Calculated properties

## TiSi2 (space group Fddd), randomly placed Mo atoms on Ti sites, 11.9 per 100 lattice sites, or 36% of the Ti sites
PBEsol results
shortest Mo–Mo distance: 3.15 angstrom
shortest Mo–Ti distance: 3.12 angstrom
shortest Mo–Si distance: 2.52 angstrom
shortest Ti–Ti distance: 3.11 angstrom
shortest Ti–Si distance: 2.51 angstrom
shortest Si–Si distance: 2.47 angstrom